Computed values

| crystal | space group | case | functional | result |
|---|---|---|---|---|
| BeSe | P42/mnm | - | GGA-PBEsol | enthalpy of formation -0.74 eV atom⁻¹ |
| chalcopyrite CuBSe2 | #122 | +1% (001) biaxial strain | r²SCAN | static dielectric constant κ 9.9 |